Calculated properties

zinc-blende carborundum, silicon-site chromium, 3C polytype, charge 0, spin 1, about Td symmetry, nucleus: Cr with 4 C at 1.95 Å, part of the defect and with the most spin by DD-PBE0 on HSE06 geometries (remark: transition-metal guests' couplings missed their lab check; the orbital term is left out, and may be large) => isotropic component of the chromium-53 hyperfine tensor 16.4 MHz, chromium-53 anisotropic hyperfine coupling T (A∥ = a_iso + 2T) 0.00 MHz
tetragonal SrTiO3 in I4/mcm, Cr on Ti's site, charge +1, spin 1/2, about C1 symmetry, nucleus: Cr with 6 O at 1.75 to 2.11 Å, part of the defect and with the most spin by DD-PBE0 on HSE06 geometries (remark: transition-metal guests' couplings missed their lab check; some of the distortion may be the host's own; the orbital term is left out, and may be large) => isotropic component of the chromium-53 hyperfine tensor 27.6 MHz, chromium-53 anisotropic hyperfine coupling T (A∥ = a_iso + 2T) 25.9 MHz